Calculated properties

| crystal | case | theory | remark | result |
|---|---|---|---|---|
| low-density amorphous InGaZnO4 (5.24 g/cm³) | O atom (bonded to 3 In; 2.74 Å from the defect) at interstitial H (charge -1; as H on metal; nearest metals In at 1.8 Å, In at 1.9 Å, Zn at 2.8 Å, Zn at 3.0 Å and Zn at 3.3 Å) | HSE06 on r2SCAN geometries | such values missed their lab check; a learned potential made the glass; usually not the lowest form at this charge; includes a lasting rearrangement of the glass | nuclear quadrupole coupling constant C_Q of ¹⁷O 5.21 MHz |
| a-InGaO (In:Ga = 3:1) | O atom (bonded to 3 In and 1 Ga at 2.09 to 2.38 Å), pristine, quenched model 4 | HSE06 on r2SCAN geometries | such values missed their lab check; a learned potential made the glass; the sign means little, as η is near 1 | nuclear quadrupole coupling constant C_Q of ¹⁷O 2.51 MHz |
| amorphous In-Ga-Zn oxide (In:Ga:Zn = 4:2:3) | O atom (bonded to 3 In and 1 Zn; 3.89 Å from the defect) at an O vacancy holding one H (charge +1; as H on metal; the missing O was bonded to 3 In and 1 Zn; nearest metals In at 2.1 Å, In at 2.3 Å, Zn at 2.4 Å, In at 2.7 Å and Zn at 3.1 Å) | DFT (r2SCAN) | such values missed their lab check; a learned potential made the glass | nuclear quadrupole coupling constant C_Q of ¹⁷O -1.16 MHz; electric field gradient asymmetry parameter 0.82 |
| a-InGaZnO (In:Ga:Zn = 3:1:2) | O atom (bonded to 2 In and 1 Zn; 3.77 Å from the defect) at interstitial H (charge -1; as H on metal; nearest metals Zn at 1.7 Å, Ga at 1.8 Å, In at 2.6 Å, Ga at 3.2 Å and Zn at 3.2 Å) | LAK on r2SCAN geometries | such values missed their lab check; a learned potential made the glass; usually not the lowest form at this charge | nuclear quadrupole coupling constant C_Q of ¹⁷O 3.78 MHz |
| amorphous In2O3 (a-In2O3) | O atom (bonded to 4 In at 2.10 to 2.37 Å), pristine, quenched model 3 | LAK on r2SCAN geometries | such values missed their lab check; a learned potential made the glass | nuclear quadrupole coupling constant C_Q of ¹⁷O -2.75 MHz |
| a-InGaZnO (In:Ga:Zn = 1:3:2) | O atom (bonded to 1 In and 2 Ga; 3.93 Å from the defect) at interstitial H (charge -1; as a hydroxyl; nearest metals Zn at 2.4 Å, In at 2.7 Å, In at 2.8 Å, Ga at 2.8 Å and Ga at 3.0 Å) | HSE06 on r2SCAN geometries | such values missed their lab check; a learned potential made the glass; it may ionize in a larger cell; metals trap two of the electrons, and in HSE06 such forms are almost never as stable as charge +1 | nuclear quadrupole coupling constant C_Q of ¹⁷O 4.32 MHz |
| a-InGaO (In:Ga = 1:2) | O atom (neighbours Ga at 1.83 Å (which has 4 O), Ga at 1.86 Å (4 O), Ga at 1.94 Å (3 O); 3.0 Å from the defect) at an O vacancy (charge 0; the missing O was bonded to 1 In and 2 Ga; nearest metals Ga at 1.6 Å, Ga at 1.7 Å, In at 2.2 Å, In at 3.3 Å and Ga at 3.5 Å) | HSE06 on r2SCAN geometries | such values missed their lab check; a learned potential made the glass | nuclear quadrupole coupling constant C_Q of ¹⁷O 6.18 MHz; electric field gradient asymmetry parameter 0.42 |
| amorphous In-Zn oxide (In:Zn = 1:1) | O atom (bonded to 3 In and 1 Zn; 2.70 Å from the defect) at interstitial H (charge +1; as a hydroxyl; nearest metals Zn at 2.4 Å, In at 2.5 Å, Zn at 2.6 Å, In at 2.6 Å and In at 2.7 Å) | DFT (r2SCAN) | such values missed their lab check; a learned potential made the glass | nuclear quadrupole coupling constant C_Q of ¹⁷O -2.18 MHz; electric field gradient asymmetry parameter 0.70 |